Computed values

compound & space group & case & functional & remark & result \\
\hline
Cu2GeSSe2 & Cmc21 & - & hybrid DFT (HSE06) & - & volume 20.7 Å³/atom \\
CaP4 & P21/c & (010) surface, 5.2 Å film & DFT (r2SCAN) & - & surface energy 0.73 J/m2 \\
Ca$_4$AuSnN$_2$ & Amm2 & (010) facet, 7.0-Å-thick slab & HSEsol & - & work function 2.94 eV \\
VMn$_3$Te$_8$ & - & nanosheet & DFT (PBEsol) & - & density of states within about 0.4 eV of the Fermi level 0.624 states/eV per atom; spin polarisation near the Fermi level -0.53 %; largest spin moment on one atom 2.780 μB \\
dhcp iron(I) hydride & P6$_3$/mmc & (11$\bar{2}$0) facet, 6.5-Å-thick slab & hybrid DFT (HSE06) & - & net magnetic moment 1.41 μB/atom \\
PtSbAs & P2$_1$/c & - & BEEF-vdW & - & density of states within about 0.4 eV of the Fermi level 0.227 states/eV per atom \\
Mg3ZnCd2Se3Te3 & Cm & - & PBEsol+D3 & - & formation energy -0.71 eV/atom \\
ZrZn3 & P63/mmc & (0001) surface, 4.3 Å film & DFT (LDA) & doubtful & density of states within about 0.2 eV of the Fermi level 0.861 states/eV per atom \\
Nb$_4$InC$_2$Bi & P$\bar{6}$m2 & (11$\bar{2}$0) facet, 8.1-Å-thick slab & DFT (PBEsol) & - & density of states within about 0.2 eV of the Fermi level 0.671 states/eV per atom \\
ordered W$_{0.5}$Mo$_{0.5}$ & Fd$\bar{3}$m & (111) facet, 3.6-Å-thick slab & DFT (r2SCAN) & - & mean distance to the nearest neighbour 2.483 Å; distance between the film's outermost nuclei 2.310 Å; shortest distance between two atoms 2.310 Å \\
ZrVTe4 & P2/m & - & r2SCAN+D3(BJ) & - & volume 28.0 Å³/atom \\
FeSi-type RuSi & P213 & Ir substituting for Ru, 1 in 16 & TPSS & doubtful: the smearing may have much effect on the result & net spin moment of the cell 0.001 μB; largest spin moment on one atom 0.000 μB \\
LiTlCl$_4$ & C2/m & - & TASK & - & mean electron effective mass 0.80 m_e \\
TaNbMo2S8 & Pmm2 & Fe substituting for Nb, 1 in 4 & HSE06+D3(BJ) & - & substitution energy 2.46 eV \\
NbWMo2Te8 & Pm & As substituting for Te (site 7 of 8), 1 in 32 & HSE06+D3(BJ) & doubtful: it includes the strain energy of another functional's geometry & substitution energy 0.68 eV \\
YMnAlS$_4$ & Imma & - & DFT (PBEsol) & not the ground state; doubtful: the moment doesn't fit the electron count, so bands are partly filled on this k-mesh & density of states within about 0.4 eV of the Fermi level 0.174 states/eV per atom; spin polarisation near the Fermi level 60.57 %; largest spin moment on one atom 4.244 μB \\
β-silyl rubidium & - & (010) facet, 13.4-Å-thick slab & HISS+SOC & - & calculated smallest direct gap 3.429 eV \\
VIr$_7$ & Fm$\bar{3}$m & neutral Ir vacancy (next to 12 Ir), 32-atom supercell, Ir-rich conditions & DFT (PBEsol) & - & formation energy 2.23 eV \\
Ga$_7$SeN$_8$ & Cm & pair arrangement: intermediate & DFT (PBEsol) & - & interaction energy of the pair (negative for attraction) -1.307 eV \\
CaNiSi$_2$ & Cmcm & (001) facet, 3.9-Å-thick slab & mBEEF & doubtful: it includes the strain energy of another functional's geometry & surface energy 1.25 J/m2 \\
ordered In$_{0.5}$Al$_{0.5}$P & Aem2 & Sn substituting for In (site 1 of 2), 1 of 8 replaced & optB88-vdW & doubtful: it includes the strain energy of another functional's geometry & substitution energy 1.23 eV \\
TlHgCl3 & Pnma & (100) surface, 9.1 Å film & DFT (PBEsol) & - & surface energy 0.18 J/m2 \\
ZnCP$_2$ & I$\bar{4}$2d & - & PET-OMAD-S (machine-learned potential) & - & volume 23.4 Å³/atom \\
Mg$_2$ZnS$_2$Te & Cmc2$_1$ & - & PET-MAD-S 1.6+D3(BJ) (machine-learned potential) & - & volume 24.3 Å³/atom \\
Cs$_2$ReFBr$_5$ & I4mm & (100) facet, 11.2-Å-thick slab & r2SCAN+D3(BJ) & not the ground state & largest spin moment on one atom 1.618 μB \\
orthorhombic gadolinium scandium oxide & - & - & hybrid DFT (HSE06) & - & calculated widest gap near the Fermi level 6.127 eV; calculated gap between filled and empty levels 6.127 eV; largest spin moment on one atom 6.863 μB \\
Y$_8$Al & I4/mmm & (110) facet, 14.8-Å-thick slab & DFT (r2SCAN) & - & mean distance to the nearest neighbour 3.339 Å; distance between the film's outermost nuclei 12.29 Å; shortest distance between two atoms 3.272 Å \\
Ti$_3$Pt$_2$NiGe$_3$ & Imm2 & (010) facet, 12.3-Å-thick slab & hybrid DFT (HSE06) & - & calculated band gap 0.30 eV \\
GaAl$_2$N$_3$ & - & (010)-oriented slab, thickness ≈ 14 Å, indexed as {110} in the underlying cubic cell, B substituted for the outermost Al & DFT (PBEsol) & - & electron affinity 3.87 eV \\
YTi$_2$Rh$_3$ & P4/mmm & - & DFT (PBEsol) & - & formation energy -0.76 eV/atom \\
FeCo$_5$Ga$_6$ & Immm & (001) facet, 12.0-Å-thick slab & HISS & - & calculated band gap 0.00 eV \\
YSe$_2$ (yttrium diselenide) & P$\bar{1}$ & - & hybrid DFT (HSE06) & - & shear modulus (Hill average) 25.84 GPa; Young's modulus (Hill average) 68.10 GPa; Poisson's ratio (Hill average) 0.318; longitudinal speed of sound in a polycrystal 4.328 km/s; transverse speed of sound in a polycrystal 2.237 km/s; elastic Debye temperature 250.2 K \\